| Formula | Case | Theory | Remark | Result |
|---|---|---|---|---|
| β-Si₃N₄(0001) surface with 6.0 NH₂ and 6.0 NH groups per nm² | N atom (in C9H17HfN2; bonded to 2 C and Hf; accepting an H bond from N; one of 2 alike) of the adsorbed product of the step N-H* + HfCp(NMe2)3 → N-Hf(C5H5)(NMe2)2* + HNMe2, adsorbed at an areal density of 0.67/nm² | PBEsol ΔSCF on r2SCAN+rVV10 geometries | not checked against measurements; the product may have lower forms | core-level N 1s binding-energy shift (relative to N bonded to 2 C and Hf in gaseous HfCp(NMe2)3, a mean over 3 such atoms) -0.92 eV |
| hydroxyl-covered monoclinic HfO₂(-111) with OH densities of 2.3 nm⁻² (terminal) and 2.3 nm⁻² (bridging) | N atom (in C4H13N2OSn; bonded to 2 C and Sn, and to Hf of the surface) of the adsorbed product of the step O-Sn(NMe2)3* + H2O → O-Sn(NMe2)2(OH)* + HNMe2 (earlier: Sn(NMe2)4 binds at O-H and loses NMe2 as HNMe2), adsorbed at an areal density of 0.76/nm² | PBEsol ΔSCF on r2SCAN+rVV10 geometries | not checked against measurements; the product may have lower forms | core-level N 1s binding-energy shift (relative to N bonded to 2 C and Sn in gaseous Sn(NMe2)4) 0.06 eV |
| α-cristobalite SiO₂(101) slab with single (Q3) silanols at a coverage of 4.9 nm⁻² | N atom (in C2H6GaN; bonded to 2 C and Ga; accepting an H bond from O) of the adsorbed product of the step O-Ga(NMe2)2* + H → O-Ga(NMe2)* + HNMe2 (earlier: Ga(NMe2)3 monomer binds at O-H and loses NMe2 as HNMe2), adsorbed at an areal density of 0.61/nm² | r2SCAN ΔSCF on r2SCAN+rVV10 geometries | not checked against measurements; the product may have lower forms | core-level N 1s binding-energy shift (relative to N bonded to 2 C and Ga in gaseous Ga(NMe2)3) 0.47 eV; initial-state part of the N 1s shift (relative to N bonded to 2 C and Ga in gaseous Ga(NMe2)3) 1.26 eV; final-state (screening) part of the N 1s shift (relative to N bonded to 2 C and Ga in gaseous Ga(NMe2)3) -0.79 eV |
| bare Cu(111) surface | N atom (bonded to 2 C and W, and to Cu of the surface; one of 2 alike) of intact adsorbed W(NtBu)2(NMe2)2, adsorbed at an areal density of 0.67/nm² | r2SCAN ΔSCF on r2SCAN+rVV10 geometries | not checked against measurements | core-level N 1s binding-energy shift (relative to N bonded to 2 C and W in gaseous W(NtBu)2(NMe2)2, after adding the adsorbate-free surface's work function) 0.19 eV; initial-state part of the N 1s shift (relative to N bonded to 2 C and W in gaseous W(NtBu)2(NMe2)2, after adding the adsorbate-free surface's work function) 2.27 eV; final-state (screening) part of the N 1s shift (relative to N bonded to 2 C and W in gaseous W(NtBu)2(NMe2)2, after adding the adsorbate-free surface's work function) -2.08 eV |